Calculated properties

Ca2ScZn3 [Cmmm]
functional: r²SCAN
volume: 22.1 Å³/atom

Tc2H [P-3m1]
functional: r²SCAN
mean Bader basin volume (Tc): 13.6 Å³
mean Bader basin volume (H): 3.0 Å³

CuAu4 [C2/m]
functional: r²SCAN
interband ε2 (0.5 eV): 51
interband ε2 (0.75 eV): 13
interband ε2 (1 eV): 5.0
interband ε2 (1.25 eV): 2.5
interband ε2 (1.5 eV): 1.5
interband ε2 (2 eV): 5.3

Y5ZrAg4 [P4/mmm]
functional: r²SCAN
states at the Fermi level: 0.71 per eV per atom